Computed values

With harmonic transition-state theory on r2SCAN+rVV10//rev-vdW-DF2, we obtain for the reaction (Cp)* → CHCHCHCHCH* on Rh(111) precovered with 9.9 O per nm² (lateral cell area: 1.01 nm²) (remark: the same calculation in rev-vdW-DF2 missed its lab check on clean surfaces' barriers; the layer rearranges into a higher form than its reference, and a lower one may exist; the search may have missed a lower arrangement of the layer; the slab's lower magnetic state isn't used) a log10 of the forward rate constant in s⁻¹ (200 °C) of -6.4, a log10 of the forward rate constant in s⁻¹ (300 °C) of -3.0, a log10 of the forward rate constant in s⁻¹ (400 °C) of -0.6 and a log10 of the backward rate constant in s⁻¹ (300 °C) of 9.8.
Calculations on the post-reaction complex for the gas-phase ligand metathesis IrCl(CO)$_3$ + Al(CH$_3$)$_3$ → Ir(CH$_3$)(CO)$_3$ + Al(CH$_3$)$_2$Cl (spin multiplicity 1) with PBE0-D3(BJ)//ωB97X-D3(BJ) (remark: not checked against measurements) yield an enthalpy at 298 K relative to the separated reactants of -123.9 kJ/mol.
With r2SCAN+rVV10, we obtain for ZrCp(NMe2)3 adsorbed on amorphous SiO2 with 4.1 OH per nm² (coverage 0.69 per nm², intact) (remark: this method missed its lab check; one small patch, and a learned potential made the glass; the surface is metastable, as it has a lower form; at best metastable, as a reacted form is lower in r2SCAN+rVV10) an adsorption energy (negative if bound) of -1.38 eV.
Calculations on the gas-phase dissociative electron attachment e⁻ + SnMe(OH)3 → SnMe(OH)2 + OH⁻ with r2SCAN-D4//ωB97X-D3(BJ) (remark: not checked against measurements) yield a thermochemical threshold energy at 0 K of 2.12 eV.
With r2SCAN ΔSCF on r2SCAN+rVV10 geometries, we obtain for a surface Ru atom (bonded to H, O and 9 Ru, and to C of the adsorbate; 1.1 Å below the adsorbate-free surface's top heavy atom) beside the adsorbed product of the step Ru(EtCp)2 → C14H17Ru* + H* (Ru(EtCp)2 dissociates at a C-H bond of an ethyl's CH3) on 0.25 ML O(hcp)/Ru(0001)-(2×2) (adsorbate coverage of 0.99 per nm²) (remark: its lab check passed, but had no case like this; the product may have lower forms) a core-level Ru 3d5/2 binding energy (from the Fermi level, calibrated to one measured line) of 280.15 eV, a core-level Ru 3d5/2 binding-energy shift (relative to the substrate's own line) of 0.15 eV, an initial-state part of the Ru 3d5/2 shift (relative to the substrate's own line) of 0.25 eV and a final-state (screening) part of the Ru 3d5/2 shift (relative to the substrate's own line) of -0.10 eV.
Calculations on a Zn atom (neighbours O at 1.92, 1.94, 2.02 and 2.03 Å; nearest metal Ga at 3.06 Å; 2.67 Å from the defect) at interstitial H (charge +1; as a hydroxyl; nearest metals Zn at 2.5 Å, Zn at 2.5 Å, In at 2.6 Å, Zn at 2.7 Å and Ga at 3.1 Å) in amorphous InGaZnO4 with HSE06 on r2SCAN geometries (remark: such values missed their lab check; a learned potential made the glass; includes a lasting rearrangement of the glass) yield a quadrupole coupling C_Q of ⁶⁷Zn of 23.7 MHz and a field-gradient asymmetry η of 0.57.
Calculations on the Σ83 (992)[1-10] symmetric tilt grain boundary in bcc Ta with r2SCAN meta-GGA (remark: not checked against measurements; may depend on the cell's size) yield a work of separation of 4.28 J/m².
Calculations on D022 TaNi$_3$ with r2SCAN + Boltzmann transport (remark: this method missed its lab check) yield an electron mean free path at 295 K, as ρλ over the phonon-limited resistivity (along a) of 14.7 nm, an electron mean free path at 295 K, as ρλ over the phonon-limited resistivity (along c) of 12.8 nm, a current-weighted electron mean free path at 295 K (along a) of 15.2 nm and a current-weighted electron mean free path at 295 K (along c) of 14.1 nm.